Computed values

crystal  space group  case  functional  remark  result  observed
(11$\bar{2}$0) Sr$_2$CN$_2$F$_2$ surface  P$\bar{3}$m1, trigonal  4.0 Å thin film  HISS  -  calculated lowest direct band-gap energy E$_{dir}$ 4.567 eV  -
(11$\bar{2}$0) K$_3$LaBr$_6$ surface  R$\bar{3}$, rhombohedral  8.2 Å thin film  HSE  -  calculated lowest direct band-gap energy E$_{dir}$ 5.277 eV  -
TiTaMoRh  F-43m  -  r²SCAN  -  electronic density of states near the Fermi level (within about 0.2 eV) 0.440 states/eV per atom; average band velocity magnitude at E$_F$ 3.526 10⁵ m/s  -
SrZnC2O6  R-3  P substituting for O, 1 in 24  GGA-PBEsol  -  calculated energy gap between occupied and unoccupied states 0.907 eV  -
(010) tin(II) oxide surface  P2$_1$2$_1$2$_1$, orthorhombic  13.6 Å thin film  r²SCAN  -  calculated lowest direct band-gap energy E$_{dir}$ 1.395 eV  bulk SnO (P4/nmm): smallest direct gap 2.27 eV
(110) NbPdSi surface  Pnma, orthorhombic  6.5 Å thin film  HISS  -  work function 4.2 eV  -
(11$\bar{2}$0) Fe$_5$Ge surface  P$\bar{3}$m1, trigonal  8.0 Å thin film  SOGGA  doubtful: it includes the strain energy of another functional's geometry  γ$_{surf}$ 2.6 J/m2  -
alpha-bismuth iron oxide  -  phosphorus dopant on an iron site, 1-in-6 replacement  HSE  doubtful  calculated maximum gap around the Fermi energy 2.049 eV  -
Mg$_2$BiPO$_6$  Cmcm, orthorhombic  germanium dopant on a phosphorus site, 1-in-4 replacement  HSE  -  cell length a 7.781 Å; lattice constant b 12.14 Å; unit-cell parameter c 5.319 Å; average distance from the dopant site to its 4 nearest neighbors 1.748 Å; volume change per atom 1.565 %  -
(10$\bar{1}$0) strontium nickelate surface  P6$_3$mc, hexagonal  9.3 Å thin film  r²SCAN+rVV10  -  γ$_{surf}$ 0.9 J/m2  -
(11$\bar{2}$0) YCuP surface  P$\bar{6}$m2, hexagonal  5.8 Å thin film  r²SCAN  -  calculated E$_{gap}$ 0.0 eV  -
Ga$_3$AlSeTe$_5$  Cm, monoclinic  antimony dopant on a selenium site, 1-in-5 replacement  r²SCAN  -  net μ$_{spin}$ per cell 1 μ_B; highest spin moment of any atom 0.350 μ_B  -
(10$\bar{1}$0) FeCo$_5$ surface  P$\bar{3}$m1, trigonal  6.8 Å thin film  PBEsol+DMFT  -  quasiparticle mass enhancement 2.633  -
Pb$_3$SnO$_6$  R$\bar{3}$, rhombohedral  bismuth dopant on a tin site, 1-in-4 replacement  HSE  -  calculated maximum gap around the Fermi energy 0.987 eV; calculated energy gap between occupied and unoccupied states 0.000 eV  -
(10$\bar{1}$1) Mo$_3$N$_2$ surface  R$\bar{3}$c, rhombohedral  8.3 Å thin film  BEEF-vdW  -  electronic density of states near the Fermi level (within about 0.2 eV) 0.689 states/eV per atom  -
ZnBe2BaB2O6F2  P-3  neutral Zn on the Be site, 42-atom cell, μ_i = μ_i(pure element)  SevenNet-0 (machine-learned potential)  -  formation energy E$_f$ 3.5 eV  -
HfS2  R-3m  sheet, 1 layer  r²SCAN+rVV10  -  cleavage energy 0.3 J/m2  -
CuCd$_2$InS$_4$  I$\bar{4}$2m, tetragonal  -  r²SCAN  -  V/N 23 Å³/atom  -
TiP4  Cmmm  -  GGA-PBEsol  -  V/N 16 Å³/atom  -
Cd$_2$HgS$_3$  P6$_3$mc, hexagonal  gallium dopant on a cadmium site (site 2 of 2), 1-in-12 replacement  r²SCAN  -  cell length a 4.181 Å; unit-cell parameter c 20.24 Å; average distance from the dopant site to its 4 nearest neighbors 2.332 Å; volume change per atom -0.278 %  -
Sc$_3$Hf$_3$MnSe$_2$  P$\bar{6}$2m, hexagonal  -  HSE  doubtful: it includes the strain energy of another functional's geometry  formation energy per atom -0.5 eV per atom  -
Ti$_2$MoCu  P4/mmm, tetragonal  -  PET-MAD-S 1.6 (machine-learned potential)  -  Hill shear modulus 58.09 GPa; Young's modulus E in the Hill approximation 152.8 GPa; C$_{11}$ 219.2 GPa; C$_{12}$ 121.4 GPa; C$_{13}$ 85.54 GPa; C$_{33}$ 218.0 GPa  -
SrCuZnGe$_2$  P4/nmm, tetragonal  -  GGA-PBEsol  -  formation energy per atom -0.4 eV per atom  -
BeHg$_6$Te$_7$  R3, rhombohedral  -  GGA-PBEsol  -  cell length a 11.91 Å; unit-cell parameter c 11.03 Å  -
1T-PtSe2  P-3m1  Mg substituting for Pt, 1 in 9  rVV10  -  electronic density of states near the Fermi level (within about 0.4 eV) 0.333 states/eV per atom  -
KNbO3  Amm2  Mo substituting for Nb, 1 in 6  r²SCAN  -  cell length a 3.974 Å; lattice constant b 5.663 Å; unit-cell parameter c 5.664 Å; average distance from the dopant site to its 6 nearest neighbors 1.955 Å; volume change per atom -2.064 %  -
TaGeSb  -  (100)-cut slab, around 7 Å in thickness, indices relative to the ordered structure's axes, outermost Ta exchanged for Nb  LDA  -  work function 4.5 eV  -
(010) Fe$_3$Ni$_4$ surface  Immm, orthorhombic  8.8 Å thin film  PET-OMat-S (machine-learned potential)  -  γ$_{surf}$ 2.5 J/m2  -
Hf4SbAsP2  P-6m2  (11-20) surface, 9.3 Å film  rev-vdW-DF2  -  electronic density of states near the Fermi level (within about 0.2 eV) 0.434 states/eV per atom  -
CuAlTiS$_4$  Imma, orthorhombic  neutral sulfur monovacancy (next to 1 Al, 1 Cu and 2 Ti), 28-atom supercell, referenced to the pure elements  GGA-PBEsol  -  formation energy E$_f$ 2.7 eV  -
Sr2MgAu4Ge3  P-4m2  -  r²SCAN  -  cell length a 4.450 Å; unit-cell parameter c 10.96 Å  -
MgZnO2  P4/nmm  (100) surface, 9.0 Å film  r²SCAN+rVV10  -  EA 3.5 eV  -